1. corundum (Al₂O₃), V_Al, net magnetization 2 μB (q = +1), 3 μB (q = 0), metastable geometry for q = 0: r2SCAN (remark: the spin is unsure; a lower electronic state was found; one charge would lose its carrier to a band; from an extrapolated curve; such values missed their lab check) reorganisation energy λ for q = +1, starting at the q = 0 equilibrium geometry 2.04 eV
2. the aqueous cleavage of the Si-N bond of Si(NHSiH3)2(OH)-NHSiH3 (a cluster model of silicon nitride) by water (helped by F⁻), 3 further explicit waters, etchant at 1 mol/L, associative path: B3LYP-D4/C-PCM (remark: this method missed its lab check; ωB97M-V's Si-N barriers are far below those from measured etch rates) ΔG(lower → upper point) at T = 25 °C using the barrier-determining pair from ωB97M-V 99.0 kJ mol⁻¹
3. α-cristobalite SiO₂(101) slab with single (Q3) silanols at a coverage of 4.9 nm⁻², C atom (in C10H24N3W; bonded to N and 3 C; one of 2 alike) of the adsorbed product of the step O-H* + W(NtBu)2(NMe2)2 → O-W(NtBu)2(NMe2)* + HNMe2, adsorption density 0.61 nm⁻²: HSE06 ΔSCF on r²SCAN+rVV10 geometries (remark: not checked against measurements; the product may have lower forms) core-level C 1s binding-energy shift (relative to C bonded to N and 3 C in gaseous W(NtBu)2(NMe2)2) 0.16 eV
4. a-InGaZnO₄ (6.9 OH/nm²), Cl atom (bonded to Ga) of intact adsorbed GaCl3, adsorption density 0.86 nm⁻²: HSE06 ΔSCF on r²SCAN+rVV10 geometries (remark: its lab check passed, but had no case like this; one small patch, and a learned potential made the glass; the surface is metastable, as it has a lower form; at best metastable, as a reacted form is lower) EB(Cl 2p3/2) (adsorbate-free surface E_vac = 0, calibrated to one experimental line) 204.21 eV
5. single W atom on freestanding monolayer 1H-MoSe₂ with one Mo and three adjacent Se atoms removed from the upper face, adatom binding site reached from the lower side: r²SCAN+rVV10 (remark: this method missed its lab check) height above the mid-plane of the sheet -0.05 Å
6. A-La₂O₃, Hᵢ-Hᵢ complex, charge -1, spin 1/2, about C2 symmetry, nucleus: H with 6 O at 2.46 to 2.47 Å and 6 La at 2.71 to 2.77 Å, part of the defect and with the most spin: DD-PBE0 on HSE06 geometries (remark: this charge is never the stable one) ¹H isotropic hyperfine coupling constant 1151 MHz, T(¹H) (A∥ = A_iso + 2T) 2.31 MHz, spin density integrated over the atom's Voronoi cell 0.648 electrons
7. tetragonal-phase HfO₂ with space group P42/nmc, film constrained in plane to the (001) net of the polar phase, biaxially strained by -2%, in its own energetically favored orientation: r2SCAN (remark: not checked against measurements) average high-frequency dielectric constant ε∞ 4.74
8. the Σ3 (112)[1-10] symmetric tilt grain boundary in bcc W: RPBE (remark: the same calculation in r2SCAN missed its lab check) GB energy 0.708 J m-2
9. reaction intermediate on the gas-phase addition pathway from MoO₂F₂ and HCHO to Mo(HCOO)(OH)F₂, singlet, whose only reacting bonds are the old H-C and the new C-O: ωB97X-D3(BJ) r(H–C) of the scissile bond 1.10 Å, Mayer bond index of the H-C bond that the reaction cleaves 0.93, hydrogen–oxygen distance for the bond that the reaction forms 3.65 Å, H-O MBO (bond formed on reaction) 0.00, carbon–oxygen distance for the bond that the reaction forms 1.41 Å, C-O MBO (bond formed on reaction) 0.87
10. N1 Nb1 (P6̄m2), tungsten diffusing by the vacancy mechanism, on the Nb sublattice, in a pair with one Nb vacancy: r2SCAN (remark: this method missed its lab check) Q at fixed vacancy concentration 3.15 eV
11. amorphous In-Zn oxide (In:Zn = 1:3), O atom (neighbours Zn at 1.91 Å (which has 4 O), Zn at 1.92 Å (3 O), Zn at 2.12 Å (5 O), Zn at 2.15 Å (5 O); 3.43 Å from the defect) at an O vacancy (charge +1; the missing O was bonded to 1 In and 3 Zn; nearest metals Zn at 1.9 Å, Zn at 2.0 Å, Zn at 2.4 Å, In at 2.6 Å and Zn at 3.1 Å): r2SCAN (remark: not checked against measurements; a learned potential made the glass; it may ionize in a larger cell; this form is never the stable one in HSE06) ¹⁷O isotropic hyperfine coupling constant -20.2 MHz, smallest-magnitude ¹⁷O A-tensor principal component -14.2 MHz, intermediate-magnitude principal value of the ¹⁷O hyperfine tensor -14.4 MHz, ¹⁷O hyperfine coupling Azz (largest-magnitude principal value) -32.1 MHz
12. In-Ga-O in the amorphous phase (In:Ga at. ratio 1:1), In atom (bonded to 6 O; 3.76 Å from the defect) at an O vacancy holding two H (charge +2; as one H on metal and a hydroxyl; the missing O was bonded to 1 In and 2 Ga; nearest metals In at 2.0 Å, Ga at 2.2 Å, Ga at 2.2 Å, Ga at 3.2 Å and In at 3.3 Å): HSE06 on r²SCAN geometries (remark: such values missed their lab check, which had only other elements; a learned potential made the glass; the structure isn't a minimum in HSE06; the sign means little, as η is near 1) ¹¹⁵In NMR quadrupolar coupling parameter C_Q 227 MHz